orthorhombic intermetallic NbRu4Al3 [#65]
functional: PET-MAD-S 1.6 (machine-learned potential)
volume per atom: 14 A^3/atom